Computed values

With r2SCAN, we obtain for AlIn3 (I4/mmm) (remark: doubtful: the cell and its end members may not have kept one structure) a ΔE$_{mix}$ vs. I4/mmm In and I4/mmm Al of 140.1 meV atom⁻¹. Calculations on ordered Al$_{0.5}$In$_{0.5}$ (P4/mmm) with r2SCAN (remark: doubtful: the cell and its end members may not have kept one structure) yield a ΔE$_{mix}$ vs. I4/mmm In and I4/mmm Al of 215.9 meV atom⁻¹.